Computed values

crystal & symmetry & system & functional & remark & computed band gap E_g [eV] & lab value \\
\hline
MgMn4Se2Te3 & I-4m2 & - & r2SCAN & - & 0.85 & - \\
Nb6FeSn2 & P-62m & - & HSE06 & - & 0.00 & - \\
C4F6 & R-3m & at 3 GPa & LDA & - & 5.81 & - \\
kyanite (Al2SiO5) & #2 & +3% [010] uniaxial strain, lateral dimensions fixed & evGW0@r2SCAN & - & 8.76 & unstrained Al2SiO5 (kyanite, P-1): band gap 9.4 eV (300 K, normal-incidence specular reflectance) \\
hexagonal TiFe6Ge4Si2 & #191 & uniaxial [1-100] strain of +3% & HSE06 & - & 0.00 & - \\
orthorhombic ZrRu3N4 & #65 & under an applied pressure of 6 GPa & rev-vdW-DF2 & - & 0.00 & - \\
tetragonal Ag9Cu & #83 & -1.5% equibiaxial strain in (100) & r2SCAN & - & 0.00 & - \\
HfIr & P4/mmm & - & GAM & - & 0.00 & - \\
monoclinic ordered Ba0.5Sr0.5GaF5 & #5 & - & PBEsol & - & 5.59 & - \\
CuMn2Al3 & P4/mmm & - & PBEsol+DMFT & - & 0.00 & - \\
monoclinic La4H11F & #8 & - & AM05 & - & 0.94 & - \\
orthorhombic carbon dioxide & #20 & - & LDA & - & 6.75 & - \\
Ga2GeN & P63/mmc & at 9 GPa & LDA & - & 0.00 & - \\
tetragonal ordered MgSn0.5Si0.5N2 & #121 & - & DD-r2SCANH & - & 3.29 & - \\
BaVNiAs2 & I-4m2 & spins parallel & SOGGA & - & 0.00 & - \\
rhombohedral Ge6Si3C & #160 & +2.4% equibiaxial strain in (0001) & r2SCAN & - & 0.00 & - \\
orthorhombic Zr3AlP & #63 & - & HSEsol & - & 0.00 & - \\
L12 YPt3 & #221 & - & LDA & - & 0.00 & - \\
tetragonal Sr4Zr3O10 & #139 & uniaxial [110] strain of +2% & HSE06 & - & 4.69 & - \\
AlGaS2Te & Pmm2 & - & HSE06 & - & 3.20 & - \\
tetragonal tungsten trioxide & #113 & ε_biax = +1.5% in the (110) plane, all other strains zero & r2SCAN & - & 1.56 & unstrained WO3 (P21/c): band gap 2.7 eV (indirect) \\
cubic GdPd3B & #221 & - & PBEsol+SOC & - & 0.00 & - \\
1T-HfTe2 & P-3m1 & - & HSE06 & - & 0.00 & - \\
monoclinic ordered AuScTe0.25Se1.75 & #6 & same cell size and shape as Au4In4TeSe7 & mTASK & doubtful: a control may not isolate what it is meant to, or may not be quite as described & 1.91 & - \\
cubic zinc selenide & #225 & under an applied pressure of 8 GPa & HSE06 & - & 0.00 & ZnSe (phase not stated) at ambient pressure: band gap 2.8 eV (77 K) \\
UNi6Ge6 & P6/mmm & - & PBEsol & - & 0.00 & - \\
TiRu2Al & P4/mmm & - & PBEsol & - & 0.00 & - \\
BaAg2SiO3Se & Cmm2 & -1% biaxial strain in the (100) plane & HSE06 & - & 1.44 & - \\
SiGe & P-6m2 & - & LDA (VWN) & - & 0.35 & Si0.5Ge0.5 (alloy, amorphous): optical gap 1.45 eV (film, hydrogenated a-Si,Ge:H, about 50 at.% Ge, glow discharge, Tauc plot) \\
NbRu2Co & Pmm2 & - & r2SCAN+rVV10 & - & 0.00 & - \\
triclinic C6H5BrN2 & #2 & under an applied pressure of 1 GPa & HSE06+D3 & - & 3.09 & - \\
TaMoSi2C4 & P3m1 & P3m1 order with 20% unlike pairs & OFR2 & - & 0.00 & - \\